Calculations on the cesium lithium mercury selenide CsLiHgSe2 [I-4m2, No. 119] with PBEsol yield a formation energy of -0.93 eV/atom. Calculations on RuRh intermetallic [P-6m2, No. 187] with HSE06 (remark: doubtful: it includes the strain energy of another functional's geometry) yield a formation energy of 0.06 eV/atom. Calculations on Zr3MoRh2 intermetallic [P4/mmm, No. 123] with r2SCAN yield a formation energy of -0.60 eV/atom. With HSE06, we obtain for SbGa3P3As [R3m] a formation energy of -0.20 eV/atom. With PBEsol, we obtain for ordered HgPbS0.5Se0.5Te [Cmm2, No. 35] a formation energy of -0.14 eV/atom. With PBEsol, we obtain for Ga6AsSb5 [Pmm2, No. 25] a formation energy of -0.14 eV/atom. With LDA, we obtain for the barium iridium zinc nitride Ba2IrZnN [P4/mmm, No. 123] (remark: doubtful: it includes the strain energy of another functional's geometry) a formation energy of -0.50 eV/atom. Calculations on MgTiRuIr [F-43m] with PBEsol yield a formation energy of -0.51 eV/atom.